SrScAsO (No. 26) by r²SCAN -> principal EFG component V$_{zz}$ at the O site -0.76 ×10²¹ V/m², electric field gradient asymmetry η at the oxygen nucleus 0.62, O quadrupolar coupling magnitude 0.471 MHz, highest pure quadrupole resonance frequency of oxygen 0.133 MHz
Ca-La-Ga compound CaLa$_{5}$Ga$_{3}$ (No. 193) by r²SCAN -> principal EFG component V$_{zz}$ at the Ca site -0.05 ×10²¹ V/m², electric field gradient asymmetry η at the calcium nucleus 0.00, Ca quadrupolar coupling magnitude 0.046 MHz, highest pure quadrupole resonance frequency of calcium 0.010 MHz, principal EFG component V$_{zz}$ at the Ga site 0.98 ×10²¹ V/m², electric field gradient asymmetry η at the gallium nucleus 0.99